First-principles data

Sn2LaTaO6 (R-3)
functional: DFT (PBEsol)
formation energy from the elements: -2.38 eV/atom

CaSi2O5 (C2/c), in the unit cell of CaGe2O5
functional: r2SCAN meta-GGA
remark: doubtful
hole effective mass (harmonic mean over directions): 2.604 m_0

Ti4Rh4Sb3As (P-43m)
functional: HSE06 hybrid DFT
formation energy from the elements: -1.09 eV/atom

FePdNi (Imm2)
functional: r2SCAN meta-GGA
remark: doubtful: it includes the strain energy of another functional's geometry
formation energy from the elements: -0.08 eV/atom

Bi2Te3 (R-3m), under 1 GPa pressure
functional: r2SCAN meta-GGA
lattice constant a: 4.408 Å
unit cell dimension c: 29.33 Å
mass per unit volume: 8.081 g/cc
nearest-neighbor distance averaged over all atoms: 3.134 Å
minimum distance from Bi to its nearest neighbors: 3.107 Å
distance from bismuth to the furthest atom in its first coordination sphere: 3.360 Å
measured: Bi2Te3 (R-3m) at ambient pressure: a = 4.383, c = 30.487 Å (293 K, maximum-melting composition, slightly Bi-rich); Bi2Te3 (tetradymite, R-3m) at ambient pressure: density = 7.73 g/cm³

AlTi4W5 (P4/mmm)
functional: DFT (PBEsol)
remark: doubtful
modulus of rigidity (Hill average): 54.71 GPa
VRH Young's modulus: 150.8 GPa
C11: 256.7 GPa
C13: 177.3 GPa
C33: 298.0 GPa
Poisson's ratio νH in the Hill approximation: 0.378

Ti2WB2 (P4/mbm)
functional: r2SCAN meta-GGA
wavenumber of the lowest-lying optical phonon at the Brillouin zone centre (negative if imaginary): 149.1 cm-1

Co5Si (Cmmm), in the unit cell of Co5Ge
functional: DFT (PBEsol)
net spin moment: 1.00 μB per atom

CsTlZn2P2 (P-3m1)
functional: DFT (PBEsol)
volume: 25.0 Å³/atom

Lu9ZnGa2 (Cmmm)
functional: HSE06 hybrid DFT
theoretical VBM–CBM gap: 0.00 eV

Ti2TaC (P6_3/mmc)
functional: DFT (PBEsol)
volume: 13.9 Å³/atom

MgCd2Cl6 (C2/m)
functional: HSE06 hybrid DFT
remark: doubtful: it includes the strain energy of another functional's geometry
formation energy from the elements: -1.49 eV/atom